DFT results

When Nb₁₂MoO₃₃ [P1, no. 1] is calculated with r2SCAN, the Nb 4d electron count per atom (filled states) is 2.5, the Nb 4d-band center vs. VBM (occupied states) is -3.65 eV, the Mo 4d electron count per atom (filled states) is 3.4, the Mo 4d-band center vs. VBM (occupied states) is -4.09 eV, the O 2p electron count per atom (filled states) is 4.8 and the O 2p-band center vs. VBM (occupied states) is -2.35 eV.

When CaSc₃Cu₈ [P3m1, no. 156] is calculated with r2SCAN, the Re ε_r at 633 nm wavelength is -7.4 and the ε_2 at 633 nm is 12.

When CdSnAsP [I2₁2₁2₁, no. 24] is calculated with r2SCAN+rVV10, the electron effective mass m_e* along the c direction is 0.042 m₀, the electron effective mass along the a axis is 0.046 m₀ and the electron effective mass along the b axis is 0.052 m₀.

We ran r2SCAN on Mg₂IrSn₂ [C2/m, no. 12] and found that its ε″ (interband, 3 eV) is 13 and its ε″ (interband, 5 eV) is 8.1.

When MgHfZn₄ [P6/mmm, no. 191] is calculated with r2SCAN, the Hf quadrupolar coupling magnitude is 474 MHz, the frequency of the uppermost Hf NQR line is 102 MHz, the principal component of the electric field gradient at the zinc site is 7.64 ×10²¹ V/m², the asymmetry parameter of the electric field gradient at Zn is 0.00, the Zn quadrupolar coupling magnitude is 22.5 MHz and the frequency of the uppermost Zn NQR line is 6.76 MHz.

When SrPb₂As₂ [R3̄m, no. 166] is calculated with r2SCAN+rVV10, the Sr 4d projected DOS at the Fermi level (states/eV per Sr atom) is 0.001, the Pb 6s projected DOS at the Fermi level (states/eV per Pb atom) is 0.001, the Pb 6p projected DOS at the Fermi level (states/eV per Pb atom) is 0.002, the As 4s projected DOS at the Fermi level (states/eV per As atom) is 0.001 and the As 4p projected DOS at the Fermi level (states/eV per As atom) is 0.005.

When Ba₂BiIrO₆ [P1̄, no. 2] is calculated with HSE06, the calculated smallest valence-to-conduction band separation at the same k-point is 1.31 eV.

When C₁₆H₂₂La₂O₁₄P₄ [P1̄, no. 2] is calculated with r2SCAN+rVV10, the G is 15.0 GPa, the modulus of elasticity is 39.2 GPa, the Poisson ratio is 0.31, the ρ is 2.39 g/cm3, the inverse volume compressibility is 32.2 GPa and the elastic anisotropy (universal index) is 1.2.